Calculated properties

compound & symmetry & case & theory & largest long-lived d-shell local moment in the paramagnetic state [μ_B] & highest instantaneous on-site magnetic moment of the d electrons [μ_B] & effective mass enhancement \\
\hline
hexagonal CoCN$_{2}$ & P6$_{3}$/mmc, hexagonal & biaxial ε$_{∥}$ = -2%, (0001) plane & PBEsol+DMFT & 0.341 & 1.344 & 1.677 \\
trigonal VWSe$_{2}$Te$_{2}$ & P3m1, trigonal & - & PBEsol+DMFT & 0.714 & 1.962 & 1.711 \\